Computed values

[DFT-PBEsol] Ca2V2O7 [P-1], +2% biaxial strain in the (001) plane, other dimensions held: static k value = 18.6
[r2SCAN+D4] In2Al4P3As3 [P3m1], on the lattice of Ga2Al4P3As3: static k value = 10.1
[DFT-PBEsol] Zn2GeSiP4 [I-4] (remark: doubtful): static k value = 13.2
[DFT-PBEsol] ReO3-type ZrCaF6, +2.4% biaxial strain in the (001) plane, other dimensions held: static k value = 6.3
[DFT (r2SCAN)] V2ScYO8 [I-4], -0.75% biaxial strain in the (001) plane: static k value = 19.9
[DFT (r2SCAN)] Zn3Mg2Se4Te [Imm2], at 2 GPa: static k value = 8.3
[DFT (r2SCAN)] TiCaN2 [P4/nmm] (remark: doubtful: two programs disagree under PBEsol): static k value = 28.6
[DFT-PBEsol] Sr6HfO8 [Fm-3m]: static k value = 14.8
[DFT (r2SCAN)] FrRb2Br3 [P-3m1]: static k value = 5.1
[DFT-PBEsol] ordered ZnS0.25Se0.75 [Cm], -1.5% biaxial strain in the (001) plane, other dimensions held: static k value = 9.6
[DFT (r2SCAN)] Au2MgSiS4 [Pmn21]: static k value = 9.9
[DFT (r2SCAN)] LaSeO3F [P-1], -4.5% uniaxial strain along [001], other dimensions held: static k value = 8.7
[DFT (r2SCAN)] cubic HfSrO3 [Pm-3m], at 10 GPa: static k value = 177.4 [experiment: HfSrO3 (Pnma) at ambient pressure: static permittivity 28 (single crystal)]
[DFT (r2SCAN)] Ca5SrO6 [C2/m], -1.5% biaxial strain in the (001) plane, other dimensions held: static k value = 14.1
[DFT-PBEsol] ordered Cd0.25Zn0.75S [Amm2], -1.6% biaxial strain in the (001) plane: static k value = 9.2
[DFT (r2SCAN)] Sn2Cd2S3Se [Cm]: static k value = 38.0